Calculated properties

Q: What does r2SCAN+rVV10 give for Fm-3m Pt(110) on Pnma Pt3Ge2(101), fit 3?
A: The work of separation is 3.44 J/m², the shortest distance across is 2.30 Å and the contact potential is 0.546 eV.

Task: estimate the a fit to the RPA's screening (on r2SCAN's bands) result for AlPO4 (P6222).
Answer: inverse range of the screening 1.35 Å⁻¹

Q: What does r2SCAN+rVV10 give for tetragonal Sr₂Nb₅O₉(001) on tetragonal InGaAs₂(001) [zincblende (100)]?
A: The shortest distance across is 1.96 Å and the interface dipole is -2.50 eV.

Q: What does r2SCAN give for Ni₃Si on top of Ge(001)?
A: The interface energy is 1.03 J/m².

Q: What does r2SCAN+rVV10 give for monoclinic ScNbO₄(110) on cubic LiAlGe(110), lattice match 2?
A: The work of separation is 1.03 J/m², the shortest distance across is 1.84 Å and the interface dipole is -0.622 eV.

Task: estimate the r2SCAN+rVV10 with HSE06 band edges result for the hexagonal SrCuAs(101̄0)/tetragonal InGaAs₂(001) [zincblende (100)] heterojunction.
Answer: valence offset (film less substrate) 0.523 eV and conduction offset (film less substrate) 0.489 eV

Q: What does r2SCAN+rVV10 give for tetragonal MnAl(001) on orthorhombic TiB(001)?
A: The work of separation is 4.14 J/m² and the shortest distance across is 2.16 Å.

Task: estimate the r2SCAN+rVV10 result for MoSTe on Mo0.25W0.75S2.
Answer: binding energy 18.0 meV/Å², spacing 3.71 Å and interface dipole -0.0945 eV

Q: What does r2SCAN+rVV10 give for trigonal Ta₂C(0001) on rhombohedral Y₂C(0001)?
A: The work of separation is 3.10 J/m², the shortest distance across is 3.16 Å and the contact potential is 1.04 eV.

Task: estimate the r2SCAN+rVV10 result for cubic Ag(111) on monoclinic GdTaO₄(010).
Answer: shortest distance across 2.44 Å and interface dipole 0.436 eV

Task: estimate the HSE06 with spin–orbit coupling result for Zn₀.₆₈₇₅Mg₀.₃₁₂₅S₀.₁₈₇₅Se₀.₈₁₂₅/ZnSeTe (56.25% Te) (substrate: InP(001)).
Answer: electron barrier from the first layer into the second 0.222 eV, hole barrier from the first layer into the second -0.814 eV, calculated first layer's gap 2.48 eV and calculated second layer's gap 1.89 eV

Q: What does r2SCAN give for Er on top of CdZnTe₂(110)?
A: The interface energy is -2.10 J/m².

Task: estimate the r2SCAN+rVV10 with HSE06 band edges result for a cubic LaNi₂(111)/orthorhombic GeSe(100) stack (remark: this method failed a lab check: a barrier's change between two metals on one substrate).
Answer: electron barrier 0.467 eV and hole barrier 0.865 eV

Task: estimate the r2SCAN+rVV10 with HSE06 band edges result for the orthorhombic RuAl₂(111)/cubic CdTe(110) heterojunction.
Answer: valence offset (film less substrate) 1.41 eV and conduction offset (film less substrate) 0.713 eV

Q: What does r2SCAN+rVV10 give for orthorhombic Cu₃Al(001) on tetragonal AgLaOS(001), lattice match 2 (remark: this method failed a lab check: work of separation)?
A: The work of separation is 1.80 J/m².

Task: estimate the r2SCAN+rVV10 with HSE06 band edges result for Cmcm CaAg(010) on I4/mcm KN3(100) (remark: this method failed a lab check: a barrier's change between two metals on one substrate).
Answer: electron barrier 1.00 eV and hole barrier 4.52 eV